Simulation summary

* ScHfN in No. 187, 10 GPa: SCAN+rVV10 density of states within about 0.2 eV of the Fermi level 0.327 states/eV per atom
* La4PtSe3 in Cmmm, -0.5% uniaxial strain along [010]: GGA-PBEsol density of states within about 0.2 eV of the Fermi level 0.666 states/eV per atom, energy relative to the unstrained cell 0.279 meV/atom, uniaxial stress, positive in tension -0.599 GPa
* Hf2Ti2IrCu in No. 123, under biaxial strain of -3.6% in the (001) plane, other dimensions fixed: TM density of states within about 0.2 eV of the Fermi level 0.457 states/eV per atom
* Au2In2Sb in No. 156, 2 GPa: WC density of states within about 0.2 eV of the Fermi level 0.396 states/eV per atom
* AgCu in No. 166, uniaxial strain ε = -1.5% along [0001]: LDA density of states within about 0.2 eV of the Fermi level 0.291 states/eV per atom, mean Fermi velocity 12.04 10⁵ m/s
* Ba2WMoO6 in Fm-3m, at 10 GPa: r²SCAN density of states within about 0.2 eV of the Fermi level 0.385 states/eV per atom
* Co2LiSi in No. 225, in the Co2FeSi lattice: LDA density of states within about 0.2 eV of the Fermi level 0.658 states/eV per atom, mean Fermi velocity 3.507 10⁵ m/s, shear modulus (Hill average) 106.7 GPa, Young's modulus (Hill average) 257.1 GPa, elastic constant C11 269.1 GPa, elastic constant C12 83.35 GPa
* NiGe2 in C2/m, +3% uniaxial strain along [100]: r²SCAN density of states within about 0.2 eV of the Fermi level 0.329 states/eV per atom, energy relative to the unstrained cell 5.742 meV/atom, uniaxial stress, positive in tension 4.119 GPa
* Cu3Mg in No. 221, in the Cu3Ag lattice: r²SCAN density of states within about 0.2 eV of the Fermi level 0.296 states/eV per atom, shear modulus (Hill average) 46.71 GPa, Young's modulus (Hill average) 122.8 GPa, elastic constant C11 141.9 GPa, elastic constant C12 94.51 GPa, elastic constant C44 73.38 GPa
* MnN2Se2 in P-3m1: rSCAN density of states within about 0.2 eV of the Fermi level 0.127 states/eV per atom, spin polarisation near the Fermi level 94.53 %, largest spin moment on one atom 3.322 μB
* TiTa2MoO6 in No. 146: vdW-DF2 density of states within about 0.2 eV of the Fermi level 0.391 states/eV per atom, spin polarisation near the Fermi level 28.87 %, largest spin moment on one atom 0.879 μB
* Ir3Ni4 in C2/m: GGA-PBEsol density of states within about 0.2 eV of the Fermi level 1.307 states/eV per atom